Calculations on TiCrSb<sub>2</sub>(10-10) in P-3m1 (7.0 Å film) with PET-OMat-S (machine-learned potential) yield a surface energy per unit area of 0.94 J/m^2.
Calculations on hcp strontium(10-10) (14.5 Å film) with r2SCAN+D4 (remark: doubtful: it includes the strain energy of another functional's geometry) yield a surface energy per unit area of 0.41 J/m^2.
Calculations on the (100) surface plane of HfO<sub>2</sub> (hafnium dioxide) in Pca2<sub>1</sub> (5.2 Å film) with SevenNet-l3i5 (machine-learned potential) (remark: doubtful: the cells may differ in a second way, such as a distortion that only some of them made, so their differences needn't come from the stated change) yield a surface energy per unit area of 1.04 J/m^2.
With PET-MAD-S 1.6 (machine-learned potential), we obtain for zinc-blende indium(III) nitride(110) (14.1 Å film) a surface energy per unit area of 1.50 J/m^2.